Compound, Case, Method, Remark, Ti-Si bond length (min) [Å], Largest bond length d(Ti–Si) [Å], Ti–O bond length to the adsorbate [Å]
bare C54-TiSi2(001), "surface Ti atom (bonded to 8 Si, and to O of the adsorbate; 0.1 Å above the adsorbate-free surface's top heavy atom) beside reacted SiMe3(OMe) (split into C3H9Si (on Si and Ti) and CH3O (on Ti)), coverage 0.64 per nm²", r2SCAN+rVV10, "the thin slab distorts; the surface is metastable, as it has a lower form; other products may be lower", 2.64, 2.96, 1.81